First-principles data

Ba2CuAgO8 in P1 by MS0 (remark: doubtful) → mean electron effective mass 1.88 electron masses
Cu2CdSiS2Se2 in C2 by r²SCAN → mean electron effective mass 0.16 electron masses
AgCs₂GaF₆ in P3̄m1 by GGA-PBEsol → mean electron effective mass 0.57 electron masses
CaSn₅Te₆ in C2/m by WC → mean electron effective mass 0.13 electron masses
MgCdHg₂Te₄ in I4̄2m by LDA (remark: doubtful: the gap is so narrow that the bands may be inverted) → mean electron effective mass 0.03 electron masses
Mg₂HgZnTe₂S₂ in Fmm2 by GGA-PBEsol → mean electron effective mass 0.13 electron masses
ordered Hg₀.₄Zn₀.₆S in R3m by r²SCAN → mean electron effective mass 0.13 electron masses
Sc₂InBN₄ in R3m by GGA-PBEsol → mean electron effective mass 0.36 electron masses